- titanium tantalum vanadium carbide (Ti4TaV3C4) (space group R3m, No. 160): r²SCAN+SOC mean density of states in a window of roughly ±0.4 eV centred on E_F 0.748 states/eV per atom
- intermetallic LaY3PtCu3 (space group Pmm2, No. 25): r²SCAN+rVV10 mean density of states in a window of roughly ±0.4 eV centred on E_F 0.741 states/eV per atom, formation energy referenced to the Pmm2 phases of Y4PtCu3 and La4PtCu3 9.267 meV per atom